DFT results

| formula | case | theory | remark | quadrupole coupling C_Q of ¹⁷O [MHz] |
|---|---|---|---|---|
| amorphous In-Ga oxide (In:Ga = 1:5) | O atom (bonded to 1 In and 2 Ga; 2.98 Å from the defect) at interstitial H (charge -1; as H on metal; nearest metals Ga at 1.5 Å, Ga at 2.6 Å, Ga at 2.7 Å, In at 2.8 Å and Ga at 3.1 Å) | HSE06 on r2SCAN geometries | such values missed their lab check; a learned potential made the glass; usually not the lowest form at this charge; includes a lasting rearrangement of the glass; the sign means little, as η is near 1 | 2.82 |
| amorphous In-Ga oxide (In:Ga = 1:2) | O atom (bonded to 3 In and 1 Ga at 1.87 to 2.28 Å), defect-free, quenched sample 5 | r2SCAN with semicore states | such values missed their lab check; a learned potential made the glass | 2.66 |